First-principles data

monoclinic La₄Y₂Si₃Se₃ (C2/m) by GGA-PBEsol -> heat of formation -1.32 eV/atom
monoclinic AuGa (P2₁/m) by BLYP (remark: doubtful: it includes the strain energy of another functional's geometry) -> heat of formation -0.08 eV/atom
tetragonal TiSiC₂ (P-4m2) by vdW-DF2 -> heat of formation -0.19 eV/atom
Sc2Ru6C (Fm-3m) by PET-MAD-S 1.6 (machine-learned potential) -> heat of formation -0.22 eV/atom
tetragonal PbGeAs₂ (I-42d) by r2SCAN+rVV10 (remark: doubtful: it includes the strain energy of another functional's geometry) -> heat of formation 0.06 eV/atom
orthorhombic Fe₄Co₂PdNi (Amm2) by GGA-PBEsol -> heat of formation 0.07 eV/atom
hexagonal Ti₂MoRuN₄ (P-6m2) by HSE -> heat of formation -0.65 eV/atom
orthorhombic Zr₂TiCo₃Cu₆ (Cmmm) by GGA-PBEsol -> heat of formation -0.18 eV/atom
trigonal TiMo₂S₂Se₄ (P3m1) by HSE06+D3(BJ) (remark: doubtful: it includes the strain energy of another functional's geometry) -> heat of formation -0.94 eV/atom
orthorhombic NiIr₂Cu₃ (Pmmm) by SevenNet-l3i5 (machine-learned potential) -> heat of formation 0.10 eV/atom
orthorhombic BaPbPCl (Pmm2) by r2SCAN+rVV10 -> heat of formation -1.21 eV/atom
trigonal BeZn₅S₄Te₂ (P3m1) by GGA-PBEsol -> heat of formation -0.65 eV/atom
monoclinic CdZn₂HgSe₃Te (Cc) by vdW-DF-C09 (remark: doubtful: it includes the strain energy of another functional's geometry) -> heat of formation -0.39 eV/atom
rhombohedral HgPb₂Sn₂Te₅ (R3m) by r²SCAN -> heat of formation -0.31 eV/atom
trigonal Sr₂SnTe₃ (P-3m1) by GGA-PBEsol -> heat of formation -1.22 eV/atom
rhombohedral KSbSeTe (R3m) by LDA (remark: doubtful: it includes the strain energy of another functional's geometry) -> heat of formation -0.60 eV/atom